{"compound": "(101) tetragonal Sr2Ag surface", "space_group": "I4/mcm", "system": "10.5 Å film", "method": "r2SCAN meta-GGA", "density of states N(E) averaged over approximately E_F ± 0.2 eV [states/eV per atom]": 0.867}
{"compound": "(10-10) hexagonal Zr3PtPd2Zn3 surface", "space_group": "P-62m", "system": "18.5 Å film", "method": "r2SCAN meta-GGA", "calculated energy band gap [eV]": 0.00}